Calculated properties

- Cd3ZnSeS3 (Pmm2): revTPSS (remark: doubtful: it includes the strain energy of another functional's geometry) ΔEf -0.6 eV atom⁻¹
- zirconium titanate (ZrTiO4) (C2/m), (110) facet, 11.0 Å thin film: r²SCAN E_vac − E_CBM 3.6 eV
- dizirconium silicide (Zr2Si) (I4/mcm), (101) facet, 4.1 Å thin film: PBEsol E_vac − EF 3.5 eV
- matlockite-type BaFI (P4/nmm), neutral I vacancy, 24-atom cell, from the pure elements: SevenNet-0 (machine-learned potential) (remark: doubtful: it relaxed to a cell whose proportions differ from the given one's by over 8%) defect formation energy 2.0 eV
- V3Ga3N8 (Pm), Si on the N site (site 3 of 8), substitution level 1/16: PBEsol unit cell dimension a 7.891 Å, lattice constant b 3.100 Å, c-axis length 8.075 Å, ⟨d⟩ from the doped site to its 3 NNs 1.851 Å, relative change in volume per atom 1.701 %
- Ru2NbTi (P4/mmm): PBEsol volume per atom 15 Å^3/atom
- NbGaS2Se2 (Pm), neutral missing Ga atom, supercell of 24 atoms: RPBE total spin moment per cell 0.994 Bohr magnetons, highest spin magnetic moment among all atomic sites 0.139 Bohr magnetons
- ZrSiC2 (P3m1), vanadium on the Si site (site 2 of 2), substitution level 1/8: r²SCAN total spin moment per cell 1 Bohr magnetons, highest spin magnetic moment among all atomic sites 0.112 Bohr magnetons
- Ge3Si5 (Pm), Ga on the Si site (site 5 of 5), substitution level 1/20: PET-OMAD-S (machine-learned potential) ΔE_sub 0.1 eV
- InScN2 (R-3m), neutral Sc antisite on the In site, relative to the pure elements, supercell of 28 atoms: SevenNet-0 (machine-learned potential) defect formation energy -4.6 eV
- PbGeAs2 (Cm): MACE-MPA-0+D3(BJ) (machine-learned potential) (remark: without LO-TO splitting) highest-frequency Γ mode without LO–TO splitting 244 1/cm
- alpha-cadmium(II) sulfate(100) slab (Pmn2_1), 16.4 Å thin film: PBE+D3(BJ) valence band maximum below the vacuum level 7.3 eV
- SnAl2O5 (Cmcm): SevenNet-0 (machine-learned potential) ΘD (elastic) 589.1 K
- chromium(III) bromide (CrBr3) (R-3), sheet, 1 ML: rev-vdW-DF2 E_vac − E_CBM 4.8 eV
- NaNCO (R3m), neutral missing N atom, relative to the pure elements, supercell of 52 atoms: r²SCAN defect formation energy 3.6 eV
- InTi2N3 (P-3m1), S on the N site (next to 3 In and 3 Ti), substitution level 1/12: PBE density of states N(E) averaged over approximately EF ± 0.4 eV 0.287 states/eV per atom